Calculated properties

| Crystal | Space group | Case | Method | Ionization potential [eV] |
|---|---|---|---|---|
| ScInTe2 | R-3m | (0001) slab | r2SCAN+rVV10 | 3.61 |